r2SCAN+rVV10 run on Fm-3m Pt(100) on R-3m RbDyO2(10-11) (remark: this method failed a lab check: work of separation) finished: work of separation = 1.01 J/m^2